Computed values

| Compound | Case | Functional | Remark | Result |
|---|---|---|---|---|
| an N vacancy near the interface of Si3N4 on Si(111) | 3.2 Å into the amorphous Si3N4 from interface 1, at a site bonded to 3 Si | HSE06 | one site in one model | net spin moment of the cell at charge -1 0.00 μB; shortest Si-Si distance across the vacancy in charge state -1 2.42 Å |
| interstitial Si near the interface of SiO2 on Si(001) (model 3) | 2.3 Å into the amorphous SiO2 from interface 1, bonded to 2 O + 2 Si at charge +2, bonded to 3 Si at charge -2 | HSE06 | one site in one model; its depth differs with its charge | net spin moment of the cell at charge -1 1 μB; nearest-neighbor distance of the Si atom, to Si, charge state -1 2.294 Å; intrinsic atomic orbital (IAO) partial charge of Si in charge state -1 -0.24 e; peak single-atom spin from Hirshfeld population analysis, on Si, in the -1 charge state 0.42 μB |
| one Ne atom on free-standing monolayer 1H-MoS2 with a vacancy of one Mo and all its six S neighbours | at the transition state for passing through | rev-vdW-DF2 on r2SCAN+rVV10 geometries | - | M_tot (spin) 0.40 μB; size of the largest atomic magnetic moment antiparallel to the main moment, integrated over its PAW sphere 0.44 μB; maximum atomic magnetic moment, absolute value integrated over the PAW sphere 0.51 μB |
| C vacancy (V_C) near the Al₂O₃/4H-SiC(0001) interface | 1.4 Å into the 4H-SiC from interface 1, the Si face, (0001), of 4H-SiC against Al2O3, at a site bonded to 4 Si | HSE06 | one site in one model; the defect moves or rebonds away from this site | net spin moment of the cell at charge +2 0.00 μB; shortest Si-Si distance across the vacancy in charge state +2 3.12 Å |
| interstitial H near the HfO₂/In-terminated InP(001) interface | 4.5 Å into the InP from interface 2, the lower cation-terminated (001) face of InP against HfO2, bonded to 1 H at charge +1, bonded to 1 In at charge -1 | HSE06 | one site in one model | net spin moment of the cell at charge 0 1 μB; shortest bond length of the H atom, to P, charge state 0 1.417 Å; intrinsic atomic orbital (IAO) partial charge of H in charge state 0 0.01 e; peak single-atom spin from Hirshfeld population analysis, on In, in the 0 charge state 0.29 μB |
| one Se atom on free-standing monolayer h-BN with a four-atom hole (one N and its three neighbours) | at its deepest site | HSE06-D3(BJ) on r2SCAN+rVV10 geometries | bonds of the sheet break open | M_tot (spin) 2 μB; size of the largest atomic magnetic moment antiparallel to the main moment, integrated over its PAW sphere 0.54 μB; maximum atomic magnetic moment, absolute value integrated over the PAW sphere 0.59 μB; calculated HOMO–LUMO gap at the Γ point in a periodic sheet of 68 atoms 1.41 eV |
| one N atom on a free-standing h-BN monolayer with a single-hexagon pore (six atoms removed), each of the 6 pore-edge atoms saturated by one H | at its deepest site | HSE06-D3(BJ) on r2SCAN+rVV10 geometries | a lower state that displaces an atom of the sheet isn't counted | M_tot (spin) 1 μB; calculated HOMO–LUMO gap at the Γ point in a periodic sheet of 72 atoms 3.36 eV |
| interstitial oxygen close to the interface of a-HfO₂ on 1L MoS₂ | 0.4 Å into the monolayer MoS2 from interface 1, bonded to 3 Hf at charge +1, bonded to 3 Hf at charge -2 | HSE06+D3(BJ) | one site in one model; the defect moves or rebonds away from this site | net spin moment of the cell at charge 0 0.00 μB; shortest bond length of the O atom, to Hf, charge state 0 1.921 Å; intrinsic atomic orbital (IAO) partial charge of O in charge state 0 -0.73 e |